Relaxed structures from a DFT study of Co on Pt's site at the 1/2⟨110⟩ 60° dislocation in Pt (Fm-3m)

They can include metastable forms and reference structures, such as a clean host or a free molecule. Learned potentials proposed many of the starting structures, and made any amorphous part.

The defect in the dipole's cell (CoPt629, net moment 3.8 μB), relaxed in PBEsol with the first 426 atoms held:
630
Lattice="42.2779 0 -0.6929 1.1936 27.1104 0.6847 0 0 8.3149" pbc="T T T"
Pt 24.826 0.915 -0.37
Pt 29.762 0.766 -0.285
Pt 19.886 1.14 -0.294
Pt 26.504 3.087 -0.287
Pt 40.86 10.074 -0.264
Pt 42.398 12.442 -0.335
Pt 14.929 1.365 -0.198
Pt 28.166 5.28 -0.194
Pt 23.306 5.441 -0.23
Pt 39.349 7.726 -0.17
Pt 31.406 2.979 -0.138
Pt 41.211 3.319 -0.053
Pt 33.006 5.25 -0.098
Pt 37.839 5.403 -0.083
Pt 34.724 0.798 -0.013
Pt 39.685 1.034 0.012
Pt 36.293 3.096 -0.031
Pt 20.491 14.74 0.061
Pt 6.497 8.136 0.16
Pt 19.104 19.406 0.208
Pt 20.867 21.591 0.25
Pt 3.283 10.302 0.276
Pt 22.611 23.738 0.27
Pt 24.325 25.874 0.278
Pt 1.832 7.935 0.397
Pt 19.376 26.111 0.375
Pt 3.902 3.552 0.641
Pt 0.425 5.613 0.55
Pt 2.385 1.282 0.67
Pt 5.384 5.79 0.67
Pt 7.409 1.505 0.841
Pt 42.799 23.824 0.782
Pt 39.347 25.862 0.753
Pt 27.291 0.828 1.023
Pt 22.359 1.022 1.047
Pt 17.409 1.259 1.143
Pt 24.053 3.176 1.091
Pt 12.444 1.446 1.191
Pt 28.954 3.017 1.151
Pt 19.124 3.394 1.151
Pt 9.064 3.68 1.159
Pt 30.59 5.237 1.244
Pt 25.738 5.352 1.16
Pt 20.866 5.542 1.173
Pt 15.929 5.752 1.247
Pt 22.625 7.728 1.214
Pt 41.734 7.829 1.162
Pt 32.248 0.738 1.261
Pt 33.849 3.011 1.324
Pt 14.135 3.605 1.255
Pt 35.419 5.313 1.308
Pt 40.266 5.507 1.277
Pt 10.762 5.854 1.346
Pt 17.899 7.949 1.26
Pt 13.284 8.148 1.343
Pt 19.616 10.17 1.302
Pt 37.2 0.908 1.405
Pt 42.171 1.156 1.377
Pt 38.747 3.204 1.353
Pt 8.763 8.133 1.436
Pt 14.958 10.408 1.369
Pt 16.558 12.638 1.411
Pt 2.049 26.11 1.411
Pt 7.009 26.345 1.436
Pt 10.299 10.499 1.458
Pt 11.866 12.784 1.473
Pt 18.149 14.861 1.467
Pt 13.451 15.044 1.499
Pt 8.742 15.061 1.545
Pt 19.773 17.083 1.526
Pt 15.062 17.283 1.539
Pt 10.327 17.362 1.539
Pt 7.154 19.589 1.536
Pt 3.893 21.74 1.505
Pt 8.726 21.892 1.52
Pt 5.439 24.047 1.453
Pt 5.625 10.413 1.583
Pt 7.17 12.741 1.56
Pt 4.032 14.919 1.631
Pt 5.595 17.263 1.58
Pt 2.381 19.417 1.591
Pt 16.719 19.502 1.596
Pt 11.931 19.631 1.558
Pt 13.566 21.857 1.617
Pt 10.327 24.161 1.561
Pt 4.186 8.041 1.68
Pt 0.937 10.184 1.742
Pt 2.468 12.557 1.679
Pt 0.869 17.07 1.684
Pt 18.426 21.693 1.653
Pt 20.14 23.853 1.695
Pt 15.229 24.049 1.711
Pt 21.849 25.993 1.715
Pt 11.971 26.372 1.709
Pt 16.908 26.219 1.792
Pt 2.878 5.714 1.933
Pt 1.406 3.435 2.005
Pt 4.893 1.414 2.082
Pt 41.839 25.987 2.124
Pt 6.46 3.672 2.175
Pt 40.326 23.708 2.189
Pt 42.273 19.314 2.337
Pt 24.826 0.915 2.402
Pt 42.398 12.442 2.437
Pt 29.762 0.766 2.487
Pt 19.886 1.14 2.478
Pt 9.943 1.492 2.474
Pt 26.504 3.087 2.484
Pt 21.594 3.28 2.498
Pt 23.306 5.441 2.541
Pt 40.859 10.074 2.507
Pt 14.929 1.365 2.573
Pt 31.406 2.979 2.634
Pt 16.637 3.508 2.587
Pt 28.166 5.28 2.577
Pt 18.411 5.65 2.59
Pt 8.079 5.824 2.644
Pt 39.349 7.726 2.602
Pt 20.252 7.835 2.617
Pt 36.293 3.096 2.741
Pt 41.211 3.319 2.719
Pt 11.615 3.668 2.662
Pt 33.006 5.25 2.674
Pt 37.839 5.403 2.688
Pt 13.394 5.828 2.683
Pt 15.576 8.061 2.684
Pt 21.955 10.049 2.667
Pt 17.285 10.295 2.717
Pt 34.724 0.798 2.759
Pt 39.685 1.034 2.783
Pt 11.017 8.177 2.773
Pt 12.629 10.482 2.798
Pt 18.898 12.518 2.77
Pt 14.214 12.732 2.826
Pt 20.491 14.74 2.833
Pt 2.986 23.939 2.84
Pt 4.534 26.236 2.789
Pt 6.497 8.136 2.932
Pt 7.97 10.47 2.898
Pt 9.519 12.784 2.899
Pt 15.803 14.967 2.87
Pt 11.096 15.078 2.904
Pt 17.423 17.193 2.923
Pt 7.96 17.331 2.938
Pt 12.695 17.344 2.923
Pt 4.767 19.512 2.939
Pt 9.541 19.634 2.925
Pt 1.466 21.637 2.916
Pt 6.312 21.83 2.886
Pt 11.142 21.902 2.95
Pt 7.883 24.131 2.87
Pt 9.486 26.403 2.935
Pt 3.283 10.302 3.048
Pt 4.817 12.664 3.001
Pt 6.387 15.004 2.968
Pt 3.231 17.173 3.01
Pt 19.104 19.406 2.98
Pt 14.325 19.58 2.967
Pt 20.867 21.591 3.021
Pt 15.994 21.783 3.035
Pt 22.611 23.738 3.042
Pt 12.779 24.121 3.044
Pt 24.325 25.874 3.05
Pt 1.679 14.814 3.077
Pt 17.681 23.958 3.103
Pt 19.376 26.111 3.147
Pt 1.832 7.935 3.169
Pt 14.443 26.308 3.173
Pt 0.425 5.613 3.322
Pt 2.385 1.282 3.441
Pt 3.902 3.552 3.412
Pt 5.385 5.79 3.442
Pt 39.347 25.862 3.524
Pt 7.409 1.505 3.613
Pt 42.799 23.824 3.553
Pt 27.291 0.828 3.794
Pt 22.359 1.022 3.818
Pt 17.409 1.259 3.915
Pt 28.954 3.017 3.923
Pt 24.053 3.176 3.863
Pt 19.124 3.394 3.923
Pt 9.064 3.68 3.931
Pt 25.738 5.352 3.931
Pt 20.866 5.543 3.944
Pt 41.734 7.829 3.933
Pt 32.248 0.738 4.032
Pt 12.444 1.446 3.963
Pt 14.135 3.605 4.027
Pt 30.59 5.237 4.016
Pt 40.266 5.507 4.048
Pt 15.929 5.752 4.018
Pt 22.625 7.728 3.986
Pt 17.9 7.949 4.032
Pt 42.171 1.156 4.149
Pt 33.849 3.011 4.096
Pt 38.747 3.204 4.125
Pt 35.419 5.313 4.079
Pt 10.763 5.854 4.118
Pt 13.284 8.148 4.114
Pt 19.616 10.17 4.074
Pt 14.958 10.408 4.14
Pt 37.2 0.908 4.177
Pt 8.763 8.133 4.208
Pt 10.299 10.499 4.23
Pt 16.558 12.638 4.183
Pt 11.866 12.784 4.245
Pt 18.149 14.861 4.239
Pt 5.439 24.047 4.225
Pt 2.049 26.11 4.182
Pt 7.009 26.345 4.208
Pt 7.17 12.741 4.331
Pt 13.451 15.044 4.271
Pt 8.742 15.061 4.316
Pt 19.773 17.083 4.298
Pt 15.062 17.283 4.311
Pt 10.327 17.362 4.311
Pt 7.153 19.589 4.308
Pt 11.931 19.631 4.33
Pt 3.893 21.74 4.277
Pt 8.726 21.892 4.292
Pt 10.327 24.161 4.332
Pt 5.625 10.413 4.355
Pt 2.468 12.557 4.45
Pt 4.032 14.919 4.403
Pt 5.595 17.263 4.352
Pt 2.381 19.417 4.362
Pt 16.719 19.502 4.367
Pt 18.426 21.693 4.425
Pt 13.566 21.857 4.389
Pt 4.186 8.041 4.452
Pt 0.937 10.184 4.514
Pt 0.869 17.07 4.456
Pt 20.14 23.853 4.467
Pt 15.229 24.049 4.482
Pt 21.849 25.992 4.487
Pt 11.971 26.372 4.48
Pt 16.908 26.219 4.564
Pt 2.878 5.714 4.705
Pt 1.406 3.435 4.777
Pt 4.894 1.414 4.854
Pt 6.46 3.672 4.947
Pt 41.839 25.987 4.895
Pt 40.325 23.708 4.96
Pt 42.273 19.314 5.109
Pt 24.826 0.915 5.174
Pt 19.886 1.14 5.25
Pt 9.943 1.492 5.246
Pt 42.398 12.442 5.208
Pt 29.762 0.766 5.259
Pt 14.929 1.365 5.345
Pt 26.504 3.087 5.256
Pt 21.594 3.28 5.27
Pt 28.166 5.28 5.349
Pt 23.306 5.441 5.313
Pt 40.859 10.074 5.279
Pt 31.406 2.979 5.406
Pt 16.638 3.508 5.359
Pt 11.615 3.668 5.433
Pt 33.006 5.25 5.445
Pt 18.412 5.65 5.362
Pt 8.079 5.824 5.416
Pt 39.349 7.726 5.373
Pt 20.252 7.835 5.389
Pt 21.955 10.049 5.439
Pt 34.724 0.798 5.53
Pt 36.293 3.096 5.513
Pt 41.211 3.319 5.491
Pt 37.839 5.403 5.46
Pt 13.394 5.828 5.455
Pt 15.576 8.061 5.456
Pt 11.017 8.177 5.545
Pt 17.285 10.295 5.489
Pt 18.898 12.518 5.542
Pt 39.685 1.034 5.555
Pt 12.629 10.482 5.569
Pt 14.214 12.732 5.597
Pt 20.491 14.74 5.604
Pt 15.803 14.967 5.641
Pt 2.986 23.939 5.612
Pt 7.883 24.131 5.642
Pt 4.534 26.236 5.56
Pt 6.497 8.136 5.703
Pt 7.97 10.47 5.67
Pt 9.519 12.784 5.67
Pt 6.387 15.004 5.739
Pt 11.096 15.078 5.675
Pt 17.423 17.193 5.695
Pt 7.96 17.331 5.71
Pt 12.695 17.344 5.695
Pt 4.767 19.512 5.711
Pt 9.541 19.634 5.697
Pt 14.325 19.58 5.739
Pt 1.465 21.637 5.688
Pt 6.312 21.83 5.658
Pt 11.142 21.902 5.722
Pt 9.486 26.403 5.706
Pt 3.283 10.302 5.819
Pt 4.817 12.664 5.772
Pt 1.679 14.814 5.848
Pt 3.231 17.173 5.782
Pt 19.104 19.406 5.751
Pt 20.867 21.591 5.793
Pt 15.994 21.783 5.807
Pt 22.61 23.738 5.813
Pt 12.779 24.121 5.815
Pt 24.325 25.874 5.822
Pt 1.832 7.935 5.94
Pt 17.68 23.958 5.875
Pt 19.376 26.111 5.919
Pt 14.443 26.308 5.944
Pt 0.425 5.613 6.093
Pt 2.385 1.282 6.213
Pt 3.902 3.552 6.184
Pt 5.385 5.79 6.213
Pt 42.799 23.824 6.325
Pt 39.347 25.862 6.296
Pt 7.409 1.505 6.384
Pt 27.291 0.828 6.566
Pt 22.359 1.022 6.59
Pt 24.053 3.176 6.634
Pt 17.409 1.259 6.687
Pt 12.444 1.446 6.735
Pt 28.954 3.017 6.695
Pt 19.124 3.394 6.695
Pt 9.064 3.68 6.702
Pt 25.738 5.352 6.703
Pt 20.866 5.543 6.716
Pt 41.734 7.829 6.705
Pt 32.248 0.738 6.804
Pt 14.135 3.605 6.798
Pt 30.59 5.237 6.788
Pt 40.266 5.507 6.82
Pt 15.929 5.752 6.79
Pt 22.625 7.728 6.758
Pt 17.9 7.949 6.803
Pt 19.616 10.17 6.846
Pt 37.2 0.908 6.948
Pt 42.171 1.156 6.921
Pt 33.849 3.011 6.867
Pt 38.747 3.204 6.897
Pt 35.419 5.313 6.851
Pt 10.762 5.854 6.889
Pt 13.284 8.148 6.886
Pt 14.958 10.408 6.912
Pt 8.763 8.133 6.98
Pt 10.299 10.499 7.002
Pt 16.558 12.638 6.954
Pt 11.866 12.784 7.017
Pt 18.149 14.861 7.011
Pt 13.451 15.044 7.042
Pt 3.893 21.74 7.048
Pt 5.439 24.047 6.996
Pt 2.049 26.11 6.954
Pt 7.009 26.345 6.979
Pt 5.625 10.413 7.126
Pt 7.17 12.741 7.103
Pt 8.742 15.061 7.088
Pt 19.773 17.083 7.07
Pt 5.595 17.263 7.123
Pt 15.062 17.283 7.083
Pt 10.327 17.362 7.083
Pt 2.381 19.417 7.134
Pt 16.719 19.502 7.139
Pt 7.153 19.589 7.08
Pt 11.931 19.631 7.101
Pt 8.726 21.892 7.063
Pt 10.327 24.161 7.104
Pt 4.186 8.041 7.224
Pt 2.468 12.557 7.222
Pt 4.032 14.919 7.174
Pt 0.869 17.07 7.227
Pt 18.426 21.693 7.196
Pt 13.566 21.857 7.16
Pt 20.14 23.853 7.239
Pt 0.937 10.184 7.286
Pt 15.229 24.049 7.254
Pt 21.849 25.992 7.259
Pt 16.908 26.219 7.336
Pt 11.971 26.372 7.252
Pt 1.406 3.435 7.549
Pt 2.878 5.714 7.477
Pt 4.893 1.414 7.625
Pt 6.46 3.672 7.718
Pt 40.325 23.708 7.732
Pt 41.839 25.987 7.667
Pt 42.273 19.314 7.88
Pt 9.943 1.492 8.018
Pt 21.594 3.28 8.042
Pt 16.637 3.508 8.131
Pt 18.411 5.65 8.134
Pt 11.615 3.668 8.205
Pt 8.079 5.824 8.187
Pt 13.393 5.828 8.227
Pt 20.252 7.835 8.16
Pt 15.576 8.061 8.227
Pt 21.955 10.049 8.211
Pt 11.017 8.177 8.317
Pt 17.285 10.295 8.261
Pt 12.629 10.482 8.341
Pt 18.898 12.518 8.314
Pt 4.533 26.236 8.332
Pt 7.97 10.47 8.442
Pt 14.214 12.732 8.369
Pt 9.519 12.784 8.442
Pt 15.803 14.967 8.413
Pt 11.096 15.078 8.447
Pt 6.312 21.83 8.429
Pt 2.986 23.939 8.384
Pt 7.883 24.131 8.414
Pt 4.817 12.664 8.544
Pt 6.387 15.004 8.511
Pt 17.423 17.193 8.467
Pt 7.96 17.331 8.482
Pt 12.695 17.344 8.467
Pt 4.767 19.512 8.483
Pt 9.541 19.634 8.468
Pt 14.325 19.58 8.511
Pt 1.465 21.637 8.46
Pt 11.142 21.902 8.493
Pt 9.485 26.403 8.478
Pt 1.679 14.814 8.62
Pt 3.231 17.173 8.554
Pt 15.994 21.783 8.578
Pt 17.68 23.958 8.647
Pt 12.779 24.121 8.587
Pt 14.443 26.308 8.716
Pt 39.258 14.588 -0.261
Pt 25.012 7.634 -0.173
Pt 36.132 9.883 -0.159
Pt 37.693 12.228 -0.21
Pt 29.801 7.514 -0.135
Pt 34.575 7.557 -0.115
Pt 31.403 9.795 -0.117
Pt 26.667 9.852 -0.116
Pt 28.28 12.1 -0.076
Pt 32.984 12.106 -0.122
Pt 29.884 14.4 -0.052
Pt 34.556 14.408 -0.138
Pt 23.581 12.274 -0.045
Pt 25.177 14.5 0.009
Co 31.433 16.64 -0.045
Pt 26.783 16.729 0.047
Pt 32.956 18.967 -0.025
Pt 22.113 16.962 0.118
Pt 28.435 18.988 0.072
Pt 30.985 21.259 0.068
Pt 23.828 19.184 0.159
Pt 25.813 21.382 0.17
Pt 27.605 23.526 0.163
Pt 29.292 25.686 0.233
Pt 32.667 23.456 0.266
Pt 34.322 25.636 0.582
Pt 36.343 21.347 0.751
Pt 37.829 23.589 0.781
Pt 41.305 21.53 0.871
Pt 39.893 19.208 1.018
Pt 40.047 12.33 1.115
Pt 41.606 14.702 1.06
Pt 38.438 16.842 1.137
Pt 27.407 7.557 1.228
Pt 38.497 9.972 1.182
Pt 35.338 12.145 1.228
Pt 36.907 14.483 1.192
Pt 32.189 7.513 1.268
Pt 36.962 7.633 1.254
Pt 29.037 9.802 1.271
Pt 33.767 9.821 1.254
Pt 24.306 9.943 1.271
Pt 30.634 12.087 1.288
Pt 25.929 12.171 1.325
Pt 32.199 14.403 1.277
Pt 33.715 16.676 1.269
Pt 35.22 18.999 1.255
Pt 21.238 12.393 1.361
Pt 27.525 14.411 1.363
Pt 22.832 14.615 1.422
Pt 29.133 16.651 1.364
Pt 30.706 18.916 1.39
Pt 24.445 16.838 1.472
Pt 26.149 19.071 1.504
Pt 28.358 21.305 1.505
Pt 30.126 23.46 1.531
Pt 21.477 19.298 1.576
Pt 33.655 21.312 1.551
Pt 23.325 21.484 1.601
Pt 25.101 23.625 1.603
Pt 26.808 25.768 1.62
Pt 31.789 25.646 1.722
Pt 35.273 23.469 2.017
Pt 36.839 25.729 2.111
Pt 38.852 21.428 2.258
Pt 40.79 16.96 2.445
Pt 39.258 14.588 2.511
Pt 37.537 19.101 2.503
Pt 29.801 7.512 2.636
Pt 25.012 7.634 2.599
Pt 36.132 9.883 2.613
Pt 37.693 12.227 2.562
Pt 34.543 14.417 2.63
Pt 36.093 16.731 2.605
Pt 34.575 7.555 2.656
Pt 31.404 9.788 2.653
Pt 26.669 9.854 2.655
Pt 28.279 12.096 2.695
Pt 32.984 12.092 2.65
Pt 23.58 12.273 2.727
Pt 29.863 14.358 2.718
Pt 31.431 16.638 2.69
Pt 32.951 19.008 2.746
Pt 25.173 14.499 2.78
Pt 26.774 16.726 2.82
Pt 28.443 18.974 2.837
Pt 31.001 21.271 2.841
Pt 22.113 16.962 2.89
Pt 23.829 19.184 2.931
Pt 25.814 21.382 2.942
Pt 27.607 23.525 2.935
Pt 32.674 23.461 3.038
Pt 29.293 25.686 3.005
Pt 34.325 25.637 3.353
Pt 36.347 21.351 3.524
Pt 41.306 21.53 3.643
Pt 37.831 23.591 3.553
Pt 41.606 14.703 3.832
Pt 39.895 19.21 3.79
Pt 40.047 12.33 3.886
Pt 38.444 16.843 3.909
Pt 32.189 7.509 4.04
Pt 27.406 7.558 3.999
Pt 36.962 7.632 4.025
Pt 29.036 9.797 4.043
Pt 33.769 9.812 4.027
Pt 24.306 9.942 4.043
Pt 38.497 9.971 3.954
Pt 35.336 12.147 3.998
Pt 36.902 14.483 3.961
Pt 35.222 19.005 4.023
Pt 30.634 12.067 4.062
Pt 25.927 12.169 4.097
Pt 21.238 12.392 4.132
Pt 27.516 14.406 4.138
Pt 32.201 14.373 4.068
Pt 33.738 16.682 4.067
Pt 22.831 14.614 4.194
Pt 29.114 16.646 4.157
Pt 24.441 16.839 4.245
Pt 30.703 18.94 4.18
Pt 26.154 19.072 4.275
Pt 21.477 19.299 4.347
Pt 28.36 21.298 4.274
Pt 33.661 21.317 4.326
Pt 30.125 23.461 4.303
Pt 23.325 21.484 4.373
Pt 25.101 23.625 4.375
Pt 26.808 25.767 4.391
Pt 31.791 25.646 4.494
Pt 35.275 23.471 4.79
Pt 36.841 25.729 4.883
Pt 38.851 21.428 5.031
Pt 40.789 16.96 5.217
Pt 37.694 12.227 5.332
Pt 39.257 14.588 5.282
Pt 37.537 19.1 5.274
Pt 29.801 7.512 5.409
Pt 25.012 7.634 5.371
Pt 34.576 7.555 5.429
Pt 31.404 9.787 5.427
Pt 26.668 9.855 5.428
Pt 36.132 9.883 5.385
Pt 32.984 12.092 5.421
Pt 34.544 14.417 5.41
Pt 36.096 16.731 5.374
Pt 28.279 12.097 5.468
Pt 23.58 12.273 5.499
Pt 29.863 14.36 5.491
Pt 31.425 16.646 5.541
Pt 32.951 19.01 5.522
Pt 25.174 14.5 5.554
Pt 26.777 16.727 5.59
Pt 28.443 18.974 5.617
Pt 30.998 21.269 5.609
Pt 22.113 16.962 5.661
Pt 23.829 19.184 5.701
Pt 25.814 21.382 5.713
Pt 27.607 23.526 5.705
Pt 32.673 23.46 5.811
Pt 29.293 25.687 5.776
Pt 34.324 25.637 6.125
Pt 36.343 21.347 6.295
Pt 37.829 23.589 6.325
Pt 41.305 21.53 6.414
Pt 41.606 14.702 6.603
Pt 39.894 19.208 6.562
Pt 38.497 9.972 6.726
Pt 40.047 12.33 6.658
Pt 36.906 14.483 6.732
Pt 38.439 16.842 6.682
Pt 32.19 7.513 6.813
Pt 27.407 7.558 6.771
Pt 36.962 7.632 6.797
Pt 29.037 9.801 6.815
Pt 33.767 9.821 6.8
Pt 24.306 9.943 6.814
Pt 30.634 12.085 6.837
Pt 35.338 12.145 6.767
Pt 35.222 18.998 6.794
Pt 25.929 12.172 6.869
Pt 21.238 12.393 6.904
Pt 27.528 14.413 6.912
Pt 32.198 14.401 6.857
Pt 33.721 16.679 6.86
Pt 22.832 14.616 6.966
Pt 29.138 16.656 6.955
Pt 24.446 16.839 7.017
Pt 30.703 18.915 6.972
Pt 26.15 19.071 7.046
Pt 28.358 21.306 7.044
Pt 21.477 19.298 7.118
Pt 33.652 21.305 7.101
Pt 23.325 21.484 7.144
Pt 30.127 23.46 7.075
Pt 25.1 23.624 7.146
Pt 26.808 25.768 7.162
Pt 31.79 25.646 7.265
Pt 35.269 23.467 7.561
Pt 36.838 25.728 7.655
Pt 38.851 21.427 7.802
Pt 40.789 16.96 7.988
Pt 37.535 19.099 8.046
Pt 36.087 16.728 8.148
